First-principles data

We ran DFT (r2SCAN) on Zn at an Ni site in a-Ni50Ta50 (mean value over the sites sampled) (remark: not checked against measurements; a learned potential made the glass; only 2 sites gave a value) and found that its site-substitution energy against elemental bulk Zn and Ni is 0.50 eV.
We ran r²SCAN+rVV10 on rescaled rev-vdW-DF2 geometries on Ir substituting for one W atom at a depth of 1.2 Å in Si-terminated tetragonal WSi2(112) (remark: the same calculation in rev-vdW-DF2 missed its lab check on pure metals) and found that its substitution energy E_sub (Ir on the W site, elemental solid reference states) is -0.60 eV and its segregation energy relative to the equivalent site 5.1 Å below the surface (negative if this site is favored) is -0.70 eV.
We ran DFT (r2SCAN) on Au at an Ni site in a-Ni50Ta50 (mean value over the sites sampled) (remark: not checked against measurements; a learned potential made the glass; only 2 sites gave a value) and found that its site-substitution energy against elemental bulk Au and Ni is 0.80 eV.
We ran rev-vdW-DF2 on the (110) face of niobium with one rhodium atom incorporated substitutionally in its first atomic layer (remark: this method missed its lab check on pure metals) and found that its substitution energy E_sub (Rh on the Nb site, elemental solid reference states) is -1.17 eV and its segregation energy relative to the equivalent site 4.6 Å below the surface (negative if this site is favored) is 0.18 eV.
We ran RPBE on rescaled rev-vdW-DF2 geometries on H_Co in the outermost plane of the ferromagnetic Co(0001) surface (H relaxed to one side of the vacancy, including the energy of vacancy formation) (remark: the same calculation in rev-vdW-DF2 missed its lab check on pure metals; metastable, as the impurity lies lower away from the site) and found that its substitution energy E_sub, H on Co site, μ_H = ½ μ(H2, gas), μ_Co = μ(ferromagnetic bulk Co) is 0.99 eV and its segregation energy relative to the equivalent site 4.0 Å below the surface (negative if this site is favored) is -0.86 eV.
When Ge substituting for one Si atom in the top layer of Si/Ti-terminated TiSi(210) (b < c < a setting) is calculated with r²SCAN+rVV10 on rescaled rev-vdW-DF2 geometries (remark: the same calculation in rev-vdW-DF2 missed its lab check on pure metals), the substitution energy E_sub (Ge on the Si site, elemental solid reference states) is -0.19 eV and the segregation energy relative to the equivalent site 5.0 Å below the surface (negative if this site is favored) is -0.54 eV.
When Ga in place of one Sc atom in the top plane of the Sc-terminated ScSi(010) surface (axes c < a < b) is calculated with RPBE on rescaled rev-vdW-DF2 geometries (remark: the same calculation in rev-vdW-DF2 missed its lab check on pure metals; run without spin, though it may be magnetic), the formation energy of substitutional Ga at the Sc site relative to GaH3(g) − 3/2 H2(g) and Sc(s) is 0.52 eV.
When Zr at an Ti site in a-Ti35Al15N50 (mean value over the sites sampled) is calculated with DFT (r2SCAN) (remark: not checked against measurements; a learned potential made the glass), the site-substitution energy against elemental bulk Zr and Ti is -0.01 eV.
When a single H_Si defect 4.4 Å beneath the Si-terminated t-MoSi2(112) surface (H relaxed to one side of the vacancy, including the energy of vacancy formation) is calculated with rev-vdW-DF2 (remark: this method missed its lab check on pure metals), the H-for-Si substitution energy vs. ½ H2(g) and bulk Si is 2.37 eV.
When substitutional Rh at a top-layer Si site of the Si-terminated IrSi(011) surface (lattice constants ordered b < a < c) is calculated with RPBE on rescaled rev-vdW-DF2 geometries (remark: the same calculation in rev-vdW-DF2 missed its lab check on pure metals), the substitution energy E_sub (Rh on the Si site, elemental solid reference states) is 2.06 eV.
We ran RPBE on r²SCAN geometries on La at an Ni site in a-Ni55W45 (mean value over the sites sampled) (remark: not checked against measurements; a learned potential made the glass) and found that its site-substitution energy against elemental bulk La and Ni is 2.82 eV.
When the Pd_Ti defect 4.0 Å beneath the Al-terminated (110) surface of Al3Ti is calculated with BEEF-vdW on rescaled rev-vdW-DF2 geometries (remark: the same calculation in rev-vdW-DF2 missed its lab check on pure metals), the substitution energy E_sub (Pd on the Ti site, elemental solid reference states) is -0.05 eV.
When the Ir_Ni defect 1.4 Å beneath the Al-terminated (100) surface of NiAl is calculated with RPBE on rescaled rev-vdW-DF2 geometries (remark: the same calculation in rev-vdW-DF2 missed its lab check on pure metals; the clean slab may be magnetic), the E_f(Ir_Ni) vs. solid Ir and FM bulk Ni is -0.62 eV.
We ran r²SCAN+rVV10 on rescaled rev-vdW-DF2 geometries on substitutional Sc at the Ti site 2.8 Å below the Si/Ti-terminated C54-TiSi2(131) surface (c > b > a cell setting) (remark: the same calculation in rev-vdW-DF2 missed its lab check on pure metals) and found that its substitution energy E_sub (Sc on the Ti site, elemental solid reference states) is 0.81 eV and its segregation energy relative to the equivalent site 4.6 Å below the surface (negative if this site is favored) is 0.00 eV.
When Si on Ni's site in amorphous Ni60Nb40 (mean over sites) is calculated with DFT (r2SCAN) (remark: not checked against measurements; a learned potential made the glass; only 2 sites gave a value), the site-substitution energy against elemental bulk Si and Ni is -0.98 eV.
We ran r²SCAN+rVV10 on rescaled rev-vdW-DF2 geometries on Ag in place of one Mo atom 0.7 Å below the Mo(111) surface (remark: the same calculation in rev-vdW-DF2 missed its lab check on pure metals) and found that its substitution energy E_sub (Ag on the Mo site, elemental solid reference states) is 1.05 eV and its segregation energy relative to the equivalent site 5.2 Å below the surface (negative if this site is favored) is -1.30 eV.
We ran DFT (r2SCAN) on Zn on Hf's site in amorphous Hf41Si11N48 (mean over sites) (remark: not checked against measurements; a learned potential made the glass) and found that its site-substitution energy against elemental bulk Zn and Hf is 2.87 eV.
We ran BEEF-vdW on rescaled rev-vdW-DF2 geometries on H_Rh in RhAl(110) (Al/Rh-terminated, site depth 2.3 Å) (H relaxed to one side of the vacancy, including the energy of vacancy formation) (remark: the same calculation in rev-vdW-DF2 missed its lab check on pure metals) and found that its H-for-Rh substitution energy vs. ½ H2(g) and bulk Rh is 2.64 eV and its segregation energy relative to the equivalent site 4.3 Å below the surface (negative if this site is favored) is -0.37 eV.
When Pt at an Mo site in a-MoN (mean value over the sites sampled) is calculated with PBEsol on r²SCAN geometries (remark: not checked against measurements; a learned potential made the glass), the site-substitution energy against elemental bulk Pt and Mo is 2.50 eV.
We ran PBEsol on r²SCAN geometries on Mg on Ni's site in amorphous Ni50Zr50 (mean over sites) (remark: not checked against measurements; a learned potential made the glass; only 2 sites gave a value) and found that its site-substitution energy against elemental bulk Mg and Ni is 1.96 eV.
We ran BEEF-vdW on rescaled rev-vdW-DF2 geometries on Rh substituting for one Al atom at a depth of 4.9 Å in Al/Sc-terminated Al3Sc(111) (remark: the same calculation in rev-vdW-DF2 missed its lab check on pure metals) and found that its substitution energy E_sub (Rh on the Al site, elemental solid reference states) is -0.93 eV.
When Zr in place of one Nb atom 1.2 Å below the Si-terminated NbSi2(10-12) surface is calculated with RPBE on rescaled rev-vdW-DF2 geometries (remark: the same calculation in rev-vdW-DF2 missed its lab check on pure metals), the substitution energy E_sub (Zr on the Nb site, elemental solid reference states) is -0.22 eV and the segregation energy relative to the equivalent site 4.1 Å below the surface (negative if this site is favored) is -0.45 eV.
We ran RPBE on rescaled rev-vdW-DF2 geometries on Sc in place of one Si atom 5.0 Å below the Ni/Si-terminated NiSi(010) surface (axes b < a < c) (remark: the same calculation in rev-vdW-DF2 missed its lab check on pure metals) and found that its substitution energy E_sub (Sc on the Si site, elemental solid reference states) is 0.38 eV.
When Sc_Ni in the outermost plane of the ferromagnetic Ni(111) surface is calculated with r²SCAN+rVV10 on rescaled rev-vdW-DF2 geometries (remark: the same calculation in rev-vdW-DF2 missed its lab check on pure metals), the E_f(Sc_Ni) vs. solid Sc and FM bulk Ni is -1.60 eV and the segregation energy relative to the equivalent site 4.0 Å below the surface (negative if this site is favored) is -1.00 eV.